First-principles data

| Formula | Method | Remark | Dimerisation energy (per dimer, negative if bound) [eV] |
|---|---|---|---|
| gaseous GaFI2 | RPBE//r2SCAN+rVV10 | only r2SCAN+rVV10 has a lab check's verdict | -0.86 |
| gaseous AlHF2 | ωB97M-V//r2SCAN+rVV10 | only r2SCAN+rVV10 has a lab check's verdict | -2.00 |
| gaseous In(CH3)3 | rev-vdW-DF2//r2SCAN+rVV10 | only r2SCAN+rVV10 has a lab check's verdict | -0.30 |